Computed values

At the PET-MAD-S 1.6 (machine-learned potential) level, Rh5AgIn4 in P4/mmm shows an E_f of -0.37 eV per atom.
At the DFT-HSE06 level, Mg₂AgF₅ in Cmcm, orthorhombic shows an E_f of -3.01 eV per atom.